formula & case & theory & remark & log10 of an upper bound on the rate constant in s⁻¹ (300 °C, in 100 Pa of N2) \\
\hline
gas-phase reaction cyclo[CHCHCHCHCHCHCHCH] → cyclo[CCHCHCHCHCHCHCH] + H & - & a collision-limit estimate on CCSD(T)//PBE0-D3(BJ) with Lindemann falloff & not checked against measurements & -19.8 \\
gas-phase reaction BHCl2 → BHCl + Cl & - & a collision-limit estimate on r2SCAN-D4//PBE0-D3(BJ) with Lindemann falloff & not checked against measurements & -32.5 \\
gas-phase reaction Si(CH3)3(N(CH3)2) → Si(CH3)3(N(CH2)(CH3)) + H & - & a collision-limit estimate on ωB97M(2)//PBE0-D3(BJ) with Lindemann falloff & not checked against measurements & -17.1 \\
gas-phase reaction Rh(EtCp)(CO)2 → Rh(CO)2 + EtCp & - & a collision-limit estimate on PBE0-D3(BJ) with Lindemann falloff & not checked against measurements & -11.9 \\
the gas-phase reaction Rh(EtCp)(chd) → Rh(EtCp) + chd & chd: 1,3-cyclohexadiene & a collision-limit estimate on PBE0-D3(BJ) with Lindemann falloff & not checked against measurements; the products need a change of spin & -8.9 \\
the gas-phase reaction MoOCl3 → MoOCl2 + Cl & - & a collision-limit estimate on ωB97M(2)//PBE0-D3(BJ) with Lindemann falloff & not checked against measurements & -13.9 \\
gas-phase reaction CH3C(CH3)NH → CH3C(CH3)N + H & - & a collision-limit estimate on ωB97M(2)//PBE0-D3(BJ) with Lindemann falloff & not checked against measurements & -17.9 \\
the gas-phase reaction WOI → WI + O & - & a collision-limit estimate on ωB97M(2)//PBE0-D3(BJ) with Lindemann falloff & not checked against measurements & -57.0 \\
gas-phase reaction TaBr4 → TaBr3 + Br & - & a collision-limit estimate on r2SCAN-D4//PBE0-D3(BJ) with Lindemann falloff & not checked against measurements; a ground state's spin is unsure & -17.5 \\
gas-phase reaction BCl3 → BCl2 + Cl & - & a collision-limit estimate on r2SCAN-D4//PBE0-D3(BJ) with Lindemann falloff & not checked against measurements & -30.2 \\
the gas-phase reaction Al(Me-amd)(CH3)2 → Al(CH3)3 + CH3NCNCH3 & Me-amd: N,N'-dimethylacetamidinate & transition-state theory on ωB97M-V//PBE0-D3(BJ) with Lindemann falloff & this method missed its lab check on main-group rates; the saddle lies below the separated products; a bond opens before this saddle, over an unknown barrier & -9.5 \\
the gas-phase reaction WOCl3 → WOCl2 + Cl & - & a collision-limit estimate on PBE0-D3(BJ) with Lindemann falloff & not checked against measurements; a ground state's spin is unsure & -17.0 \\